crystal  case  functional  remark  result
pristine Mo(110)  reaction Ru(EtCp)2 → Ru(EtCp)* + EtCp* (Ru(EtCp)2 = bis(ethylcyclopentadienyl)ruthenium) at a full inhibitor layer of butanethiol (bound by BuSH → C4H9S* + ½ H2; 5.9 per nm²), 1.54 nm² cell  rev-vdW-DF2//r2SCAN+rVV10  not checked against measurements; from a constrained structure, not a true saddle; the inhibitors move aside, over an unknown barrier  apparent barrier (transition state vs. separated reactants) 8.02 eV; surface reaction barrier starting from the adsorbed state 8.46 eV; change in transition-state energy on inhibition, inhibited minus uninhibited, most favourable site on each surface 10.18 eV
pristine Ru(0001)  reaction Ru(EtCp)(dmpd) → C14H19Ru* + H* (by C-H scission; Ru(EtCp)(dmpd) = (2,4-dimethylpentadienyl)(ethylcyclopentadienyl)ruthenium) at a full inhibitor layer of acetylacetone (enol) (bound by Hacac → C5H7O2* + ½ H2; 2.5 per nm²), 1.57 nm² cell  rev-vdW-DF2//r2SCAN+rVV10  not checked against measurements; the inhibitors move aside, over an unknown barrier  apparent barrier (transition state vs. separated reactants) 0.82 eV; surface reaction barrier starting from the adsorbed state 1.67 eV; change in transition-state energy on inhibition, inhibited minus uninhibited, most favourable site on each surface 1.98 eV; reaction energy before product desorption, relative to the separated reactants 0.42 eV
pristine W(110)  reaction [C5H7O2]* + Mo(NtBu)2(NMe2)2 → NMe2* + [C5H7O2]Mo(NtBu)2(NMe2)* (Mo(NtBu)2(NMe2)2 = bis(tert-butylimido)bis(dimethylamido)molybdenum) at a full inhibitor layer of acetylacetone (enol) (bound by Hacac → C5H7O2* + ½ H2; 2.7 per nm²), 1.48 nm² cell  r2SCAN+rVV10  not checked against measurements; a higher saddle may lie on the way  apparent barrier (transition state vs. separated reactants) 3.06 eV; surface reaction barrier starting from the adsorbed state 3.96 eV
amorphous SiO2 with 4.1 OH/nm²  reaction [C4H9O3P]H* + HfI4 → [C4H9O3P]HfI3* + HI at a full inhibitor layer of butylphosphonic acid (bound by BuPO3H2 + OH* → PC4H10O3* + H2O; 3.4 per nm²), 1.45 nm² cell  rev-vdW-DF2//r2SCAN+rVV10  not checked against measurements; one patch of a glass that a learned potential made; the slab has a lower form  apparent barrier (transition state vs. separated reactants) -1.08 eV; surface reaction barrier starting from the adsorbed state 0.14 eV